Computed values

surface reaction CH3NH* → CH2NH* + H* over η2-CuAl(001) (Al/Cu termination, b < c < a setting)
functional: rev-vdW-DF2
remark: the saddle is mainly another motion than the bond's breaking
C–H distance in the transition state, breaking bond: 2.95 angstrom
TS imaginary mode frequency with a frozen slab (absolute value): 37 1/cm
q_ads(TS), net Bader charge: -1.10 e
change in forward activation energy on including zero-point energy: -0.16 eV

the reaction RhH(PF3)4* → RhH(PF3)3* + PF3* on Rh(111) precovered with 1.9 PF3 per nm², 1.57 nm² cell
functional: harmonic transition-state theory on RPBE//rev-vdW-DF2
remark: may be too fast, as any rise to the separated fragments isn't counted
log10 of the probability of reaction per impinging gas molecule at 300 °C, provided the layer does not block it: -17.2

hexagonal La2O3 (space group P-3m1), Al on La's site, charge +1, C1 but nearly Cs symmetry, local vibrational mode: the 2nd highest of 4
functional: r²SCAN
remark: its lab check passed, but had no case like this
ν_harm: 668 1/cm

gas-phase dissociative electron attachment e⁻ + Nb(tBu)Cl4 → Nb(tBu)Cl3 + Cl⁻
functional: r2SCAN-D4//ωB97X-D3(BJ)
remark: not checked against measurements
thermochemical onset at 0 K: -0.45 eV

zinc-blende InP (space group F-43m), Ga on P's site, charge -1, spin 1/2, about C1 symmetry, nucleus: P with 4 In at 2.56 to 2.58 Å, 4.21 Å from the atom with the most spin
functional: DD-PBE0 on HSE06 geometries
remark: the isotropic part lacks core polarization
isotropic component of the phosphorus-31 hyperfine tensor: 74.7 MHz
axial hyperfine parameter b of phosphorus-31 (with A∥ = a + 2b): 22.3 MHz

In-Ga-O in the amorphous phase (In:Ga at. ratio 3:1), In atom (bonded to 7 O at 2.14 to 2.40 Å), quenched sample no. 5, free of defects
functional: HSE06 on r2SCAN geometries
remark: such values missed their lab check, which had only other elements; a learned potential made the glass
¹¹⁵In NMR quadrupolar coupling parameter C_Q: -200 MHz

product complex of the gas-phase ligand exchange Pt(acac)2 + SiH2Cl2 → PtH(acac) + SiHCl2OC(CH3)(CHC(CH3)(O)), singlet; acac: acetylacetonate
functional: PBE0-D3(BJ)//ωB97X-D3(BJ)
remark: not checked against measurements
ΔH_298 with respect to the isolated reactants: -76.7 kJ/mol

Mo(110) covered by half a monolayer of O in 3-fold hollow sites with (2×1) periodicity, band of the in-plane vibration of H bonded to three Mo (mixed with the up-and-down vibration of H bonded to three Mo; the higher in wavenumber of 2 such; one mode per cell) at the reacting site after the step NH3 → NH2* + H* (NH3 dissociates at a bond to H), in-plane cell area of 1.1 nm²
functional: rev-vdW-DF2
remark: not checked against measurements; the product may have lower forms
out-of-plane IR intensity per cell: 0.9 km/mol

SiO2 on (001)-oriented Si (structure model 2), Si dangling bond (backed by three Si, a model of the Pb1 centre) with added F near the interface, 1.1 Å deep in Si, measured from interface 2
functional: HISS
remark: one site in one model; the site was built around H, so may be tight; a lower structure may be missing; not checked against measurements
E_bind of F (isolated-atom reference, positive = stable against loss of the atom), same charge 0 with and without the atom: 5.51 eV
binding energy relative to an isolated F atom with the Fermi level at the Si valence band maximum (positive = bound): 5.36 eV
energy gained on binding a free fluorine atom when the Fermi level lies at silicon mid-gap: 5.51 eV
fluorine binding energy referenced to the free atom for a Fermi level at the silicon conduction band edge (positive when bound): 5.51 eV

amorphous In-Ga-Zn oxide (In:Ga:Zn = 1:3:2), O atom (bonded to 3 Ga; 2.75 Å from the defect) at interstitial H (charge -1; as H on metal; nearest metals In at 1.9 Å, Ga at 1.9 Å, Zn at 2.0 Å, Ga at 3.1 Å and Ga at 3.3 Å)
functional: LAK on r2SCAN geometries
remark: such values missed their lab check; a learned potential made the glass; usually not the lowest form at this charge
¹⁷O quadrupolar coupling constant C_Q: 5.45 MHz

Si3N4 on Si(001), N atom (bonded to 1 H at 1.02 Å and 2 Si at 1.77 to 1.79 Å; bonded to the added H; 0.4 Å into the Si from the interface) at interstitial H (charge +1; 0.4 Å into the amorphous Si3N4 from the interface) in a stack
functional: PBEsol ΔSCF on HSE06 geometries
remark: atoms' shifts narrowly missed their lab check; one small model of the interface; a bond of the stack has broken; includes this model's interface dipole
N 1s binding energy shift relative to the average inside the defect-free amorphous Si3N4: 0.62 eV
initial-state contribution to the N 1s core-level shift relative to the mean line position inside defect-free amorphous Si3N4: 0.95 eV
final-state contribution to the N 1s core-level shift relative to the mean line inside defect-free amorphous Si3N4: -0.33 eV

supported Bi_3 cluster on bare RuAl(110), lowest in energy among the flat-lying isomers
functional: GGA-PBEsol
r_min(Bi-Bi) within the cluster: 3.38 angstrom
minimum distance to surface Ru atoms: 2.64 angstrom
Q_Bader of the cluster: 0.25 e
total Hirshfeld spin moment of the cluster: 0.0 Bohr magnetons
adhesion energy relative to the free cluster frozen in its supported geometry (positive = bound): 9.84 eV

HfO2 on InGaZnO4 (both amorphous), O atom (bonded to 3 Ga at 1.87 to 1.92 Å; 3.0 Å from the defect's centre; 4.6 Å into the amorphous InGaZnO4 from the other interface) at an O vacancy (charge +2; 6.5 Å into the amorphous InGaZnO4 from the interface) in a stack
functional: HSE06 ΔSCF
remark: atoms' shifts narrowly missed their lab check; one small model of the interface
EB(O 1s, with defect) − EB(O 1s, same atom without defect): 0.26 eV

clean a-Al2O3 slab, Si atom (bonded to 2 H and 2 Cl) of intact adsorbed SiH2Cl2, θ = 0.90 nm⁻²
functional: HSE06 ΔSCF on r2SCAN+rVV10 geometries
remark: its lab check passed, but had no case like this; one small patch, and a learned potential made the glass; at best metastable, as a reacted form is lower
Si 2p3/2 BE (vs. E_vac of the adsorbate-free surface, one-point calibration to experiment): 108.87 eV

polar Pca2_1 Hf0.5Zr0.5O2(001) slab between the B faces of two TiB2(0001) electrodes shorted together, 8 cation layers thick, ordered alloy, AlB2-type TiB2 strained to match the film, abrupt interfaces, single domain, polarization relative to cubic fluorite
functional: RPBE on r2SCAN+rVV10 geometries
remark: the same calculation in HSE06 missed its lab check
electron barrier height for polarization directed toward the interface: 2.79 eV
hole Schottky barrier height with polarization pointing toward the interface: 1.42 eV

In-Zn-O in the amorphous phase (In:Zn at. ratio 1:5), Zn atom (bonded to 5 O at 1.95 to 2.33 Å), quenched sample no. 6, free of defects
functional: r²SCAN
remark: such values missed their lab check; a learned potential made the glass
⁶⁷Zn NMR quadrupolar coupling parameter C_Q: -15.7 MHz
ηQ: 0.46